1. zinc-blende GaAs (#216), Cl_{i} migration, path: the lowest for long-range travel, charge +1: HSE06 (remark: a rival form or path lies close; the same calculation in r2SCAN missed its lab check) migration volume (positive if pressure raises the barrier) 4.1 Å³, slope of the migration barrier with tensile biaxial strain in the (001) plane (minimum over orientations) -57 meV/%, slope of the migration barrier with tensile biaxial strain in the (001) plane (maximum over orientations) 50 meV/%, slope of the migration barrier with tensile strain under uniaxial stress along [110] (minimum over orientations) -28 meV/%, slope of the migration barrier with tensile strain under uniaxial stress along [110] (maximum over orientations) 27 meV/%
2. gas-phase dissociation Ru(dmpd)2 → Ru(dmpd) + dmpd, dmpd: 2,4-dimethylpentadienyl: r²SCAN-D4//ωB97X-D3(BJ) (remark: not checked against measurements) bond dissociation energy at 0 K 4.57 eV
3. an adatom of Sb on free-standing monolayer 1T-ZrSe2: rev-vdW-DF2 (remark: a carrier spreads over the cell; its spin or shape changed in this method; not checked against measurements) formation energy when neutral (from solid Sb) 1.52 eV
4. W(110), with half a layer of O in threefold hollows (2×1), reaction H2 → H* + H* (on the surface's metal atoms), 1.13 nm² cell: r²SCAN+rVV10 Bader charge of the reacting W atom at the transition state 0.42 e
5. unsupported 4-cation-layer slab model of the rutile (P42/mnm) SnO2 (100) surface, before adsorption: r²SCAN+rVV10 (remark: not checked against measurements) spacing between cation layers 1 and 2 (counted from the surface, mean of both faces) 2.400 Å, spacing between cation layers 2 and 3 (counted from the surface, mean of both faces) 2.376 Å
6. clean TiN(100), C atom (bonded to 2 H and 2 C; one of 2 alike) of intact adsorbed (benzene)(1,3-cyclohexadiene)ruthenium, at a coverage of 0.86/nm²: PBEsol ΔSCF on r²SCAN+rVV10 geometries (remark: its lab check passed, but had no case like this; partly dissociated, with a bond stretched by over 18%; the hole is probably overscreened in this small cell; a charge-transfer final state, so the main line may lie higher) core-level C 1s binding energy (from the Fermi level, calibrated to one measured line) 285.67 eV
7. Co(0001) (clean surface), reaction Hf(NMe2)4 → C8H23HfN4* + H* (by C-H scission; Hf(NMe2)4 = tetrakis(dimethylamido)hafnium) at a full inhibitor layer of aniline (bound by aniline → C6H6N* + ½ H2; 2.0 per nm²), lateral cell area: 1.47 nm²: optB88-vdW//r²SCAN+rVV10 (remark: not checked against measurements; an unconfirmed saddle; the inhibitors move aside, over an unknown barrier) transition-state energy (relative to the separated reactants) -0.62 eV, activation barrier (from the adsorbed state) 0.67 eV
8. CH2NH(ads) → CH2N(ads) + H(ads) on Al-terminated RuAl(100): harmonic transition-state theory on optB88-vdW//rev-vdW-DF2 (remark: the same calculation in rev-vdW-DF2 missed its lab check on barriers) log10 of the forward rate constant in s⁻¹ (200 °C) -3.4, log10 of the forward rate constant in s⁻¹ (300 °C) -0.4, log10 of the forward rate constant in s⁻¹ (400 °C) 1.6, log10 of the backward rate constant in s⁻¹ (300 °C, per site at unit coverages) -0.4, log10 of the reaction probability per collision from the gas (300 °C) -2.5
9. gaseous GaMe2Br, name: bromodimethylgallium: binary-encounter-Bethe (BEB) theory on Hartree-Fock orbitals with an ωB97M-V threshold (remark: not checked against measurements) total electron-impact ionization cross section at 10 eV 0.0330 Å², total electron-impact ionization cross section at 12 eV 0.595 Å², total electron-impact ionization cross section at 15 eV 2.08 Å², total electron-impact ionization cross section at 20 eV 5.23 Å², total electron-impact ionization cross section at 30 eV 9.21 Å², total electron-impact ionization cross section at 50 eV 12.3 Å²
10. SiC (#216), tensile loading in the [100] direction, uniaxial stress state: HSE06 on r²SCAN geometries (remark: on a coarse k-mesh that may miss the band edges) band gap (at r2SCAN's highest stress) 0.14 eV
11. cubic AlAs, magnesium substitutional on aluminum, defect charge of -1: r²SCAN displacement of Mg from the lattice site 0.00 Å
12. α-cristobalite SiO2(101) with 4.9 single silanols per nm², reaction O-Hf(C5H5)(NMe2)2* + H → O-Hf(C5H5)(NMe2)(NMeCH2)* + H2 (hydrogen abstraction by a radical; following O-H* + HfCp(NMe2)3 → O-Hf(C5H5)(NMe2)2* + HNMe2; the grafted Hf is bonded to one O of the surface), 1.63 nm² cell: ωB97M-V//r²SCAN+rVV10 (remark: not checked against measurements) adsorption energy before reaction (negative if bound) 0.17 eV, reaction energy (from the separated reactants to the separated products) -0.52 eV, reaction energy (from the separated reactants to the adsorbed products, before desorption) -0.57 eV, desorption energy of the gaseous product 0.06 eV
13. HfGa2-type TiAl2, r2SCAN-optimized geometry: LAK + Boltzmann transport with a constant mean free path (remark: the same calculation in r2SCAN missed its lab check; so anisotropic that a polycrystal's value can lie far from the mean) ordinary weak-field Hall coefficient at 295 K (negative if electron-like) (field along a) -1.21 ×10⁻¹⁰ m³/C, ordinary weak-field Hall coefficient at 295 K (negative if electron-like) (field along c) -2.14 ×10⁻¹⁰ m³/C, ordinary weak-field Hall coefficient at 295 K (negative if electron-like) (averaged over directions) -1.52 ×10⁻¹⁰ m³/C
14. AlN(10-10), with one NH2 on each top Al and one H on each top N, C atom (in C4H10Al; bonded to 3 H and C; one of 2 alike) of the adsorbed product of the step N-H* + AlEt3 → N-AlEt2* + C2H6, coverage 1.08 per nm²: PBEsol ΔSCF on r²SCAN+rVV10 geometries (remark: not checked against measurements; the product may have lower forms) core-level C 1s binding-energy shift (relative to C bonded to 3 H and C in gaseous AlEt3) -1.45 eV
15. decomposition of surface-bound HCOOH to surface-bound HCOO and H on Rh(111) with 4.0 coadsorbed CH3C per nm², simulation cell of 1.01 nm² in the surface plane: r²SCAN+rVV10//rev-vdW-DF2 (remark: the same calculation in rev-vdW-DF2 missed its lab check on clean surfaces' barriers; the slab's lower magnetic state isn't used) activation barrier from the adsorbed reactant 0.25 eV, reverse activation barrier from the separately adsorbed products 1.05 eV, energy of the transition state less that on the clean surface, both relative to the gas -0.14 eV
16. BaCu2P4 (#70), r²SCAN geometry, a < b < c setting: HSE06 + Boltzmann transport with a constant relaxation time (remark: the same calculation in r2SCAN missed its lab check on Hall coefficients for a constant mean free path; its Fermi surface is small, so slight doping could change this greatly) ordinary weak-field Hall coefficient at 295 K (negative if electron-like) (field along a) -68.0 ×10⁻¹⁰ m³/C, ordinary weak-field Hall coefficient at 295 K (negative if electron-like) (field along b) 144 ×10⁻¹⁰ m³/C, ordinary weak-field Hall coefficient at 295 K (negative if electron-like) (field along c) 4.96 ×10⁻¹⁰ m³/C, ordinary weak-field Hall coefficient at 295 K (negative if electron-like) (averaged over directions) 27.0 ×10⁻¹⁰ m³/C
17. NbBr5 + Al(CH3)3 → Nb(CH3)Br4 + Al(CH3)2Br (gas-phase ligand exchange): transition-state theory with Eckart tunneling on ωB97M-V//ωB97X-D3(BJ) (remark: not checked against measurements; one step's saddle wasn't found in DFT; overstated, as the saddle lies below the reactants) log10 of the rate constant in cm³ molecule⁻¹ s⁻¹ (100 °C, high-pressure limit) -9.6, log10 of the rate constant in cm³ molecule⁻¹ s⁻¹ (200 °C, high-pressure limit) -9.6, log10 of the rate constant in cm³ molecule⁻¹ s⁻¹ (300 °C, high-pressure limit) -10.1, log10 of the rate constant in cm³ molecule⁻¹ s⁻¹ (400 °C, high-pressure limit) -10.8
18. pre-reaction complex of the gas-phase ligand exchange NbCl5 + Al(C2H5)3 → Nb(C2H5)Cl4 + Al(C2H5)2Cl, 2S+1 = 1: ωB97X-D3(BJ) entropy at 298 K and 1 bar relative to the separated reactants -186.1 J/(mol K), Nb-H distance (additional bond between the two reactants) 2.32 Å, Nb-H Mayer bond order (additional bond between the two reactants) 0.13, total Hirshfeld charge on the first reactant's atoms 0.14 e
19. CH3CHCH2* → CH3CHCH* + H* on Mo(110): r²SCAN+rVV10//rev-vdW-DF2 (remark: the same calculation in rev-vdW-DF2 missed its lab check) activation barrier from the adsorbed reactant 0.43 eV, energy of the transition state relative to the gas-phase reactant -1.54 eV
20. beta-Si3N4 (P63/m), interstitial O next to interstitial O, charge -2, on the N site with 3 Si at 1.73 to 1.74 Å: r²SCAN (remark: such values missed their lab check) initial-state N 1s binding-energy shift from the perfect crystal (one atom 3.4 Å from the defect's centre) -1.03 eV, initial-state Si 2p binding-energy shift from the perfect crystal (one atom 3.6 Å from the defect's centre) -0.88 eV, initial-state Si 2p binding-energy shift from the perfect crystal (one atom 4.5 Å from the defect's centre) -1.50 eV
21. otherwise H-covered Si(110), reaction SiH3CH3(g) → SiH3* + CH3* (dissociative adsorption) at two bonded surface atoms (bare Si and bare Si), 1.25 nm² cell: r²SCAN+rVV10 (remark: not checked against measurements) adsorption energy before reaction (negative if bound) -0.53 eV, reaction energy (from the separated reactants to the product) -2.33 eV
22. SiCH3(ads) on CoSi(100) with Co/Si termination: optB88-vdW//rev-vdW-DF2 (remark: the same calculation in rev-vdW-DF2 missed its lab check) formation energy (against CH4(g), SiH4(g) and H2(g)) -0.18 eV
23. Ge(100)(2×1) with two H atoms per dimer (one on each Ge), etch step (*Ge)2(*GeH)GeH + CF3(g) → (*Ge)2(*GeH)Ge• + CHF3(g) (CF3• taking H), periodic slab with a lateral area of 1.28 nm²: r²SCAN+rVV10 change in the cell's outward dipole (after the step, with any gaseous product gone, from the surface before the step) -0.02 e Å
24. OSG network (SiCOH) of composition Si30C10O55H30 with a third as many CH3 groups as silicon atoms, reaction Si-O + HF → Si-F + H-O of one molecule with one Si-O bond, attack on Si bonded to 4 O, cleaving one typical 1.6 Å bond to O that bridges 2 Si at 164°: PBE0-D3(BJ) on r²SCAN+rVV10 geometries (remark: barely checked against measurements; the glass is a bond-switching model; probably about 0.2 eV too low, to judge by coupled cluster on molecules; the highest of 2 saddles; a higher saddle may lie on the way) transition-state energy (relative to the free gas and the empty glass) 1.12 eV, activation barrier (from the molecule's lowest state beside the bond) 1.47 eV
25. hydrogenated amorphous silicon carbonitride (SiCN:H) with 39% H (modelled as Si36N22C28H54), reaction Si-CH3 + H2 → Si-H + CH4 of one molecule with one Si-CH3 bond, at one 1.86 Å bond picked for a low transition state, with the attacked Si bonded to 3 N and 1 C, and the leaving C to 3 H and 1 Si at angles of 109°, 112° and 113° to the bond: r²SCAN+rVV10 (remark: the glass is a bond-switching model) zero-point correction to the energy of the molecule beside the bond before it reacts (relative to the free gas and the empty glass) 0.02 eV, zero-point correction to the reaction energy (from the free gas and the empty glass, with the by-product removed to the gas) 0.18 eV
26. an O vacancy near the interface of HfO2/SiO2 on Si0.75Ge0.25(001) strained to Si, 2.6 Å into the amorphous SiO2 from interface 1, the upper (001) face of Si0.75Ge0.25 against SiO2, total charge +1, reaction: among the atoms of Si-H-Si, a step that breaks Si-H and forms O-H: HISS (remark: one path at one site in one model; a more direct path may be much lower; not checked against measurements) forward barrier 2.91 eV, reverse barrier 1.59 eV
27. HgTaS2 (#166), r2SCAN-optimized geometry: HSE06 + Boltzmann transport with a constant mean free path (remark: the same calculation in r2SCAN missed its lab check; without dispersion, so weakly bound layers or chains may lie too far apart; the lattice has imaginary phonons at 295 K in one or more functionals; so anisotropic that a polycrystal's value can lie far from the mean) apparent carrier density from the size of the mean Hall coefficient at 295 K 2.68 ×10²² cm⁻³, Hall mobility at 295 K per nm of mean free path 1.14 cm²/(V s)
28. amorphous In-Zn mixed oxide with a molar In-to-Zn ratio of 1:2, Zn atom (neighbours O at 1.93, 2.00 and 2.02 Å; H at 1.69 Å; nearest metal Zn at 3.06 Å; 1.69 Å from the defect) at an O vacancy holding one H (charge +1; as H on metal; the missing O was bonded to 3 In and 1 Zn; nearest metals Zn at 2.1 Å, In at 2.1 Å, In at 2.6 Å, In at 3.1 Å and In at 3.2 Å): r²SCAN (remark: such values missed their lab check; a learned potential made the glass) quadrupole coupling C_Q of ⁶⁷Zn 19.0 MHz, field-gradient asymmetry η 0.57
29. periclase (MgO), magnesium monovacancy, charge -1, spin 1/2, about C4v symmetry, nucleus: O with 6 Mg at 2.08 to 2.15 Å, 2.93 Å from the atom with the most spin, mean of 4 alike: PBEsol on HSE06 geometries (remark: HSE06, which gave the structure, may spread the hole too far) isotropic ¹⁷O hyperfine coupling a -1.09 MHz, axial ¹⁷O hyperfine coupling b (A∥ = a + 2b) -5.56 MHz, quadrupole coupling eQVzz/h of ¹⁷O -0.64 MHz, net spin on the atom (in its Voronoi cell) 0.034 electrons
30. Ru(0001), with a quarter layer of O in hcp hollows (2×2), Cl atom (in Cl4Si2; bonded to Si, and to Ru of the surface; Cl-Si 2.13 Å, Cl-surface Ru 2.55 Å) of reacted Si2Cl6 (split into Cl4Si2 (on O and Ru) and 2 × Cl (on Ru)), coverage 0.99 per nm²: RPBE ΔSCF on r²SCAN+rVV10 geometries (remark: not checked against measurements; other products may be lower) core-level Cl 2p3/2 binding-energy shift (relative to Cl bonded to Si in gaseous Si2Cl6, after adding the adsorbate-free surface's work function) -1.82 eV
31. single O-for-Cu substitution 1.0 Å under the terminating Al plane of θ-CuAl2(001), off-site relaxation of O: rev-vdW-DF2 (remark: this method missed its lab check on pure metals; reference state: metastable, as the impurity lies lower away from the site) segregation energy (from the like site 3.5 Å deep, negative if this site is favored) -1.24 eV
32. I⁻ + ZnBr⁺ ion-pair channel of gas-phase ZnBrI under electron impact: ωB97M-V//ωB97X-D3(BJ) (remark: not checked against measurements) thermochemical threshold energy at 0 K 8.88 eV